At the DFT (r2SCAN) level, BaLiSb [Pnma] shows an electron effective mass of 0.51 m_e. According to r2SCAN+rVV10, Lu₄N₂Se₃ [C2/m] has an electron effective mass of 0.77 m_e. At the DFT (r2SCAN) level, GaAl4Sb5O20 [I41md] shows an electron effective mass of 0.32 m_e. According to r2SCAN+rVV10, In4TeSe3 [P3m1] has an electron effective mass of 0.12 m_e. At the DFT (r2SCAN) level, tetragonal BaO2 [I4/mmm] shows an electron effective mass of 0.57 m_e. According to r2SCAN+D4, ZrZnS₂Cl₂ [P-3m1] has an electron effective mass of 0.74 m_e. At the DFT (r2SCAN) level, BeLiSb [F-43m] shows an electron effective mass of 0.42 m_e. At the DFT (r2SCAN) level, zinc molybdate (ZnMoO₄) [Fd-3m] shows an electron effective mass of 4.21 m_e. According to r2SCAN+rVV10, LaLi₄AsI₄ [I4/mmm] has an electron effective mass of 0.25 m_e. According to r2SCAN+rVV10, SnICl [Pnma] has an electron effective mass of 0.51 m_e. At the r2SCAN+rVV10 level, MnGe₃Te₄ [Pm] shows an electron effective mass of 0.23 m_e. At the r2SCAN+U level, VMnCs₂I₆ [Fm-3m] shows an electron effective mass of 0.27 m_e. At the DFT (r2SCAN) level, LiBiTe2 [R-3m] shows an electron effective mass of 0.24 m_e. According to DFT (r2SCAN), AlAsO4 [Cmcm] has an electron effective mass of 0.42 m_e. At the r2SCAN+D4 level, Bi₂TeS₂ [R3m] shows an electron effective mass of 0.31 m_e. At the r2SCAN+rVV10 level, RhPS [P2₁3] shows an electron effective mass of 1.54 m_e. At the DFT (r2SCAN) level, Na₃SbO₃ [I-43m] shows an electron effective mass of 6.20 m_e. At the DFT (r2SCAN) level, indium monosulfide (InS) [C2/m] shows an electron effective mass of 0.38 m_e. In experiments on InS (orthorhombic, Pnnm), the electron mass is 0.4 m_e. According to DFT (r2SCAN), CaGeSiO₅ [C2/c] has an electron effective mass of 0.48 m_e. According to r2SCAN+D4, HfSeS2 [Pm] has an electron effective mass of 0.39 m_e. At the r2SCAN+rVV10 level, K2AgAsBr6 [Fm-3m] shows an electron effective mass of 0.27 m_e. According to DFT (r2SCAN), ZnKAs [P6₃/mmc] has an electron effective mass of 0.10 m_e. At the DFT (r2SCAN) level, Pb₂NaSbS₄ [Fmm2] shows an electron effective mass of 0.40 m_e. At the DFT (r2SCAN) level, CsKP3 [Fmmm] shows an electron effective mass of 0.72 m_e. According to DFT (r2SCAN), Ti₂PbO₅ [Pmmn] has an electron effective mass of 1.65 m_e. At the DFT (r2SCAN) level, TaO₂I [Cmcm] shows an electron effective mass of 0.50 m_e. According to DFT (r2SCAN), TiCaN₂ [Pmmn] has an electron effective mass of 0.35 m_e. At the DFT (r2SCAN) level, Ga3Al2P3S3 [Pmm2] shows an electron effective mass of 0.51 m_e. According to DFT (r2SCAN), CdLi₅O₃ [P2/m] has an electron effective mass of 1.09 m_e. At the r2SCAN+rVV10 level, Sc2Sn3S7 [C2/m] shows an electron effective mass of 0.47 m_e. At the HSE06 with spin-orbit coupling where it matters level, zirconium dichloride (ZrCl₂) [P6₃/mmc] (carriers: electrons) shows an electron effective mass of 0.67 m_e. According to r2SCAN+rVV10, Rb₂SeCl₆ [Fm-3m] has an electron effective mass of 0.55 m_e.